According to RPBE on r2SCAN geometries, dissolved Si in RuAl (space group Pm-3m) (rich limits set by the pure elements or spontaneous vacancies, ignoring other compounds) (remark: the same calculation in r2SCAN missed its lab check; this route is in doubt) has a Q (V_Ru mechanism, equilibrium, Ru-rich, from the most stable site) of 4.81 eV, an equilibrium activation energy for diffusion by the Al vacancy mechanism, relative to its most stable site (Ru-rich limit) of 5.10 eV, an equilibrium activation energy for diffusion by the Ru vacancy mechanism, relative to its most stable site (Al-rich limit) of 1.18 eV and a Q (V_Al mechanism, equilibrium, Al-rich, from the most stable site) of 6.55 eV.